DFT results

According to DFT (r2SCAN), an O atom (neighbours Ga at 1.92 Å (which has 4 O), Ga at 1.94 Å (4 O), Zn at 1.99 Å (5 O), In at 2.28 Å (6 O); 2.47 Å from the defect) at an O vacancy (charge +2; the missing O was bonded to 2 In and 1 Ga; nearest metals Ga at 2.4 Å, In at 2.5 Å, In at 2.5 Å, Ga at 3.0 Å and Zn at 3.1 Å) in amorphous-phase InGaZnO4 (remark: such values missed their lab check; a learned potential made the glass) has a ¹⁷O NMR quadrupolar coupling parameter C_Q of -2.74 MHz and an electric field gradient asymmetry parameter of 0.84.